First-principles data

r2SCAN-D4//ωB97X-D3(BJ) gives the dissociative (e,2e) reaction of gas-phase PtOCl₂ leading to neutral PtOCl and the Cl⁺ ion (remark: not checked against measurements; a ground state's spin is unsure) a thermochemical threshold energy at 0 K of 15.36 eV.

HSE06 on r2SCAN geometries predicts that an In atom (bonded to 5 O; 3.06 Å from the defect) at an O vacancy holding two H (charge 0; as two H on metals; the missing O was bonded to 1 In and 2 Ga; nearest metals Ga at 1.8 Å, In at 2.2 Å, Ga at 2.5 Å, Ga at 2.9 Å and Ga at 3.5 Å) in amorphous In-Ga oxide (In:Ga = 3:1) (remark: such values missed their lab check, which had only other elements; a learned potential made the glass) has a quadrupole coupling C_Q of ¹¹⁵In of 246 MHz.